When the trigonal ZrS$_{2}$(0001)/MoSi2-type OsAl$_{2}$(101) interface, fit 3 is calculated with r2SCAN+rVV10, the work of separation is 0.958 J/m², the shortest distance across is 2.23 Å and the interface dipole is 1.17 eV. When the body-centered tetragonal In(110)/rhombohedral LiPb(10$\bar{1}$1) interface, fit 2 is calculated with r2SCAN+rVV10, the work of separation is 0.917 J/m², the shortest distance across is 3.07 Å and the contact potential is -0.0679 eV. When the bcc Na(110)/hexagonal Nb$_{2}$GaC(0001) interface is calculated with r2SCAN+rVV10, the work of separation is 1.50 J/m², the shortest distance across is 2.94 Å and the contact potential is -1.41 eV. When the tetragonal Fe$_{2}$B(101)/β-Mg$_{2}$V$_{2}$O$_{7}$(010) interface is calculated with r2SCAN+rVV10 (remark: this method failed a lab check: work of separation), the work of separation is 1.30 J/m². When the InSe(0001) (P$\bar{6}$m2)/rhombohedral KTbS$_{2}$(0001) interface is calculated with r2SCAN+rVV10, the work of separation is 0.241 J/m², the shortest distance across is 3.49 Å and the interface dipole is 2.14 eV. We ran r2SCAN+rVV10 on the zircon-type GdVO$_{4}$(100)/cubic RbCl(110) interface and found that its work of separation is 0.657 J/m², its shortest distance across is 2.54 Å and its interface dipole is 1.67 eV. We ran r2SCAN+rVV10 on the L-Mg$_{2}$NF(001)/cation-ordered rock-salt Li$_{3}$NbO$_{4}$(100) interface and found that its work of separation is 1.70 J/m², its shortest distance across is 2.02 Å and its interface dipole is -0.231 eV. When the cubic GaN(110)/tetragonal InGaP$_{2}$(112) [zincblende (110)] interface is calculated with r2SCAN+rVV10, the work of separation is 1.49 J/m², the shortest distance across is 1.78 Å and the interface dipole is -0.395 eV. When the fcc Pd(111)/cubic HfO$_{2}$(111) interface is calculated with r2SCAN+rVV10 (remark: this method failed a lab check: work of separation), the work of separation is 1.28 J/m². We ran r2SCAN+rVV10 on the tetragonal Nb$_{4}$O$_{5}$(101)/hexagonal Sc$_{5}$Ge$_{3}$(0001) interface and found that its work of separation is 3.29 J/m², its shortest distance across is 1.95 Å and its contact potential is 1.11 eV. We ran r2SCAN+rVV10 on the L12 VIr$_{3}$(100)/cubic LaS(100) interface and found that its work of separation is 2.64 J/m², its shortest distance across is 2.64 Å and its contact potential is 3.14 eV. When P63/mmc Tm(10-10) on R-3m LaCuO2(01-12) is calculated with r2SCAN+rVV10 (remark: this method failed a lab check: work of separation), the work of separation is 2.44 J/m².